Simulation summary

1. H/Si(111) (initially one H atop each surface Si) with 3.5 × 10¹⁴ cm⁻² of added HF, recoil ejection of SiF3 from the surface, T = 0 K, supercell area 1.15 nm², outward normal recoil of the whole SiF3 species, with its Si atom 0.93 Å deeper than the topmost atom and 1 Si–Si bond to the surface: r2SCAN molecular dynamics (remark: not checked against measurements) outward E_kin of SiF3 after escape (estimate for 4.498 eV recoil) 0.01 eV, outward E_kin of SiF3 after escape (estimate for 4.745 eV recoil) 0.27 eV
2. rutile TiO2 with 2 Al for Ti and 1 O vacancy in 16 formula units, lowest arrangement found, (101) film clamped to the lattice of MoO2, space group P1, the ideal rutile cell's axes: GGA-PBEsol (remark: the same calculation in PBEsol on the r2SCAN+rVV10 structure missed its lab check; the rutile cell can't hold a distortion that may lower it; for one orientation of the dopants) electronic contribution to the permittivity along a 5.52, ε∞ along b 5.73, ε∞ (E ∥ c) 7.23